| compound | symmetry | method | average partial charge on barium by Bader partitioning [e] | average partial charge on manganese by Bader partitioning [e] | average partial charge on zinc by Bader partitioning [e] | average partial charge on arsenic by Bader partitioning [e] | average partial charge on oxygen by Bader partitioning [e] |
|---|---|---|---|---|---|---|---|
| As$_2$Ba$_2$MnO$_2$Zn$_2$ | I4/mmm | r²SCAN | 1.44 | 1.38 | 0.49 | -1.20 | -1.41 |